DFT results

According to HSE06, YCd<sub>2</sub>SbO<sub>6</sub> (space group R3) has a volume of 13.1 A^3/atom.